DFT results

## isolated Re adatom on Au(111)
DFT-PBEsol results
remark: the same calculation in r2SCAN+rVV10 missed its lab check on metal adatoms
adsorption energy relative to the free atom (negative = bound): -3.307 eV

## alpha-Al2O3 [R-3c], Au on Al's site, net spin 2 μB at charge 0 and 1 μB at charge -1
DD-r²SCAN results
remark: such values missed their lab check
PL FWHM (0 K, electron capture, initial charge 0): 0.65 eV
spectral width of the emission at T = 0 K (h⁺ capture, initial q = -1): 0.64 eV

## non-crystalline Al2O3 layer over a non-crystalline InGa3Zn2O8 underlayer, interstitial O (charge 0; 2.9 Å into the amorphous Al2O3 from the interface; nearest its centre are O at 0.0 Å, O at 1.5 Å and Al at 2.1 Å) in a stack
PBEsol on HSE06 geometries results
remark: atoms' shifts narrowly missed their lab check; one small model of the interface; includes a wider rearrangement of the stack
defect-induced initial-state O 1s core-level shift for one atom 3.4 Å from the defect center: 0.03 eV
initial-state ΔBE(O 1s) due to the defect (single atom, lower ΔBE of 2 site types 3.7 Å from defect center): -0.23 eV
defect-induced initial-state O 1s binding-energy shift for one atom 3.7 Å from the defect center (higher-valued of 2 site types at that distance): 0.03 eV

## β-Si3N4(0001) with NH2 and NH coverages of 6.0 and 6.0 nm⁻², band of the antisymmetric N-H stretch of weakly hydrogen-bonded NH2 bonded to Si (5 modes per cell) at the reacting site before the step N-MoF5* + N2H4 → N-MoF4(NHNH2)* + HF (earlier: MoF6 binds at N-H and loses F as HF; one surface proton had also moved), supercell cross-section 1.5 nm²
rev-vdW-DF2 results
remark: not checked against measurements
infrared band strength per cell for out-of-plane polarisation: 13 km/mol